aqueous [WO(C3H4O3)(OH)2(H2O)], distorted octahedral, singlet, ligand bound by 1 alcohol O and 1 carboxyl O; ligand, in any protonation state: L-lactate; ωB97M-V/SMD//B3LYP-D4 with no outer waters; q_IAO(W) 2.12 e; intrinsic atomic orbital charge on the L-lactate ligand -0.97 e; average net charge per OH⁻ ligand from IAO population analysis -0.34 e; intrinsic atomic orbital (IAO) partial charge of the oxo ligand -0.61 e; IAO charge on the water ligand 0.14 e; intrinsic atomic orbital (IAO) charge of the most positive hydrogen 0.437 e